Compound, Case, Method, Remark, Onset of the O K-edge absorption (where the cross-section reaches 0.25 Mb) [eV], Centroid of the O K-edge absorption (over 528 to 548 eV) [eV], Peak energy of the O K-edge absorption (1st of 3 peaks) [eV], Peak energy of the O K-edge absorption (2nd of 3 peaks) [eV], Peak energy of the O K-edge absorption (3rd of 3 peaks) [eV]
amorphous InGaZnO4, "O atom (neighbours Ga at 1.89 Å (which has 4 O), Ga at 2.04 Å (5 O), Zn at 2.08 Å (4 O), Zn at 2.16 Å (4 O); 3.71 Å from the defect) at an O vacancy (charge +2; the missing O was bonded to 1 Ga and 2 Zn; nearest metals Zn at 2.3 Å, Zn at 3.0 Å, Ga at 3.4 Å, Zn at 3.5 Å and Ga at 3.6 Å), 1 eV broadening, energy scale calibrated to ZnO's measured peak", r²SCAN with a full core hole, such values missed their lab check; a learned potential made the glass; includes a lasting rearrangement of the glass, 532.45, 538.42, 534.8, 537.3, 541.2